Computed values

[r²SCAN] Pd8In2Sb (C2/m): volume per atom = 16.4 Å3/atom
[r²SCAN] Ga2Ag6La (P4/mmm): volume per atom = 19.4 Å3/atom
[r²SCAN] Ce5LiS8 (I-4): volume per atom = 22.9 Å3/atom
[r²SCAN] Zn3PdRh2Zr3 (P-62m): volume per atom = 16.9 Å3/atom
[r²SCAN] BiCsF4 (Cmcm): volume per atom = 23.8 Å3/atom
[r²SCAN+U+rVV10] PaCoI6 (P-31m): volume per atom = 38.4 Å3/atom
[r²SCAN+rVV10] GdSe2S (Cmcm): volume per atom = 22.2 Å3/atom
[r²SCAN] SnNiFeTi (F-43m): volume per atom = 14.2 Å3/atom
[r²SCAN+U] AcCrAsO6 (C2): volume per atom = 12.9 Å3/atom
[r²SCAN] ZnPd2Sr (R-3m): volume per atom = 21.7 Å3/atom
[r²SCAN] Ba7InB6O18 (R-3): volume per atom = 15.1 Å3/atom
[r²SCAN] Sr2Ni3Al9 (C2/c): volume per atom = 16.8 Å3/atom
[r²SCAN] CrMo8 (I4/mmm): volume per atom = 15.3 Å3/atom
[r²SCAN+rVV10] NbCsSeS2 (P-1): volume per atom = 29.8 Å3/atom
[r²SCAN+U] AcVAsO6 (P312): volume per atom = 13.0 Å3/atom
[r²SCAN] SnZrAu2 (I4/mmm): volume per atom = 19.8 Å3/atom